{"formula": "RhCo3", "sg": "P-6m2", "case": "at 5 GPa", "xc": "DFT (PBEsol)", "electronic density of states near the Fermi level (within about 0.4 eV) [states/eV per atom]": 1.131, "largest local magnetic moment (spin contribution) [μ_B]": 1.593}
{"formula": "Si3C2Ge", "sg": "P3m1", "xc": "DFT (PBE)", "electronic density of states near the Fermi level (within about 0.4 eV) [states/eV per atom]": 0.150}
{"formula": "MgCdNi4O8", "sg": "F-43m", "xc": "DFT-LDA", "electronic density of states near the Fermi level (within about 0.4 eV) [states/eV per atom]": 0.616, "spin polarisation in the vicinity of the Fermi level [%]": 50.40, "largest local magnetic moment (spin contribution) [μ_B]": 0.597}
{"formula": "elemental tin", "sg": "P4/nmm", "case": "ε_[001] = -1%, uniaxial", "xc": "WC", "electronic density of states near the Fermi level (within about 0.4 eV) [states/eV per atom]": 0.539}